KHgF₃ (Pm-3m, No. 221) by r²SCAN → mass density 5.34 g/cm^3, energy relative to the most stable decomposition products 52 meV atom⁻¹, cohesive energy (E_coh) 2.91 eV per atom